Simulation summary

When tetragonal manganese indium gallium carbide Mn6InGaC2 [P4/mmm] (-1.5% biaxial strain in the (001) plane) is calculated with MACE-MPA-0 (machine-learned potential), the cell volume per atom is 11.8 A^3/atom.